Calculated properties

Compound & Space group & Case & Functional & Remark & Result & lab value \\
\hline
monoclinic Si$_{3}$C$_{2}$ & Cm, no. 8 & -1.6% uniaxial strain along [010] & GGA-PBEsol & - & density of states within about 0.2 eV of the Fermi energy 0.148 states/eV per atom & - \\
AuAgSn8 & C222 & +1.5% biaxial strain in the (001) plane & GGA-PBE & doubtful & density of states within about 0.2 eV of the Fermi energy 0.471 states/eV per atom & - \\
cubic zirconium vanadium carbide (Zr$_{3}$VC$_{4}$) & Pm$\bar{3}$m, no. 221 & +2% biaxial strain in the (110) plane, other dimensions held & r²SCAN & - & density of states within about 0.2 eV of the Fermi energy 0.339 states/eV per atom; ΔE vs. the undeformed cell 17.03 meV per atom; half-trace of the in-plane stress tensor (compression negative) 10.80 GPa & - \\
rhombohedral niobium molybdenum nitride (Nb$_{4}$MoN$_{5}$) & R$\bar{3}$m, no. 166 & at 20 GPa & revPBE & doubtful & density of states within about 0.2 eV of the Fermi energy 0.456 states/eV per atom & - \\
Bi2FeAlO6 & P4/mmm & at 12 GPa & GGA-PBE & - & density of states within about 0.2 eV of the Fermi energy 0.294 states/eV per atom; spin polarisation of the electronic states near the Fermi level -57.94 % & - \\
rhombohedral NiFe intermetallic & R$\bar{3}$m, no. 166 & - & GGA-PBEsol & - & density of states within about 0.2 eV of the Fermi energy 0.896 states/eV per atom; average v$_{F}$ 3.517 10⁵ m/s; spin polarisation of the electronic states near the Fermi level -46.13 %; max. atomic spin moment m$_{s}$ 2.447 μB & Fe0.5Ni0.5 (alloy, Fm-3m): ordered moment 2.6 μB (for Fe, neutron diffraction and magnetometry) \\
monoclinic Ag$_{3}$Cu$_{3}$Sn$_{2}$ intermetallic & Pm, no. 6 & +2% biaxial strain in the (001) plane, other dimensions held & GGA-PBE & - & density of states within about 0.2 eV of the Fermi energy 0.275 states/eV per atom; ΔE vs. the undeformed cell 7.212 meV per atom; half-trace of the in-plane stress tensor (compression negative) 3.353 GPa & - \\
monoclinic Pt$_{3}$S$_{2}$Se$_{4}$ & C2/m, no. 12 & -2.4% uniaxial strain along [010] & rev-vdW-DF2 & - & density of states within about 0.2 eV of the Fermi energy 0.149 states/eV per atom; ΔE vs. the undeformed cell 4.537 meV per atom; uniaxial stress σ (positive in tension) -2.936 GPa & - \\
CsCl-type HfOs & - & - & PW91 & - & density of states within about 0.2 eV of the Fermi energy 0.141 states/eV per atom & - \\
Au5Sn & R32 & - & GGA-PBEsol & - & density of states within about 0.2 eV of the Fermi energy 0.257 states/eV per atom & - \\
C15 NbCo$_{2}$ & Fd$\bar{3}$m, no. 227 & -2.25% biaxial strain in the (110) plane, other dimensions held & GGA-PBE & - & density of states within about 0.2 eV of the Fermi energy 1.529 states/eV per atom; ΔE vs. the undeformed cell 24.27 meV per atom; half-trace of the in-plane stress tensor (compression negative) -14.07 GPa & - \\
Pt2Ge & P63/mmc & at 6 GPa & GGA-PBEsol & - & density of states within about 0.2 eV of the Fermi energy 0.598 states/eV per atom & - \\